Compound & Space group & Case & Functional & Summed spin population Σρ(Al) [electrons] & Summed spin population Σρ(Cu) [electrons] & Summed spin population Σρ(O) [electrons] & Summed spin population Σρ(Zn) [electrons] \\
\hline
alpha-Al$_{2}$O$_{3}$ & R-3c & Zn$_\text{Al}$-Cu$_\text{i}$ associate, +1 charge state, S = 1/2, symmetry close to C1 & r2SCAN on HSE06 geometries & 0.00 & 0.63 & 0.38 & 0.00 \\